Calculated properties

formula & symmetry & system & theory & remark & formation energy [eV] \\
\hline
CaIrGaAl & R3m & neutral Ga vacancy, 52-atom cell, from the pure elements & PET-MAD-S 1.6 (machine-learned potential) & - & 1.46 \\
RuCo3Si8 & Fmmm & neutral Si-on-Co antisite (site 2 of 2), 24-atom cell, from the pure elements & HSE06 & doubtful: it includes the strain energy of another functional's geometry & 1.10 \\
Ta2Nb4CN5 & P-6m2, No. 187 & point defect Vac_C^{×}, 48-atom simulation cell, with respect to the elemental phases & HSE06 & doubtful: it includes the strain energy of another functional's geometry & 2.01 \\
Ti5AgAl4 & P4/mmm & neutral Ag vacancy, 40-atom cell, from the pure elements & MACE-MPA-0 (machine-learned potential) & - & 1.48 \\
In2Ga2PSb3 & R-3m, No. 166 & point defect Vac_In^{×}, 32-atom simulation cell, with respect to the elemental phases & vdW-DF2 & doubtful: it includes the strain energy of another functional's geometry & 0.29 \\
V2WMoTe8 & P3m1, No. 156 & point defect Va_V^{×} (site 1 of 2), 48-atom simulation cell, with respect to the elemental phases & r2SCAN & doubtful: it includes the strain energy of another functional's geometry & 2.77 \\
W2TiVO8 & Imm2, No. 44 & point defect Va_O^{×} (site 2 of 4), 36-atom simulation cell, with respect to the elemental phases & HSE06 & doubtful: it includes the strain energy of another functional's geometry & 2.00 \\
Pd8AuSn6 & R-3 & neutral Pd vacancy (8-fold site), 30-atom cell, from the pure elements & MACE-MPA-0 (machine-learned potential) & - & 0.87 \\
YRu2Ga2C & P4/mmm, No. 123 & point defect Vac_Ga^{×}, 24-atom simulation cell, with respect to the elemental phases & r2SCAN & - & 1.25 \\
Ba4SbTe2Br & I4/mmm, No. 139 & point defect Te_Sb^{×}, 40-atom simulation cell, with respect to the elemental phases & SevenNet-0+D3(BJ) (machine-learned potential) & - & -2.09 \\
Ti6RuCu5 & P4mm, No. 99 & point defect Ti_Ru^{×}, 48-atom simulation cell, with respect to the elemental phases & PBEsol & - & 0.80 \\
vacancy-ordered double perovskite Cs2TeBr6 & Fm-3m & neutral Br vacancy, 36-atom cell, from the pure elements & SevenNet-0 (machine-learned potential) & - & 0.75 \\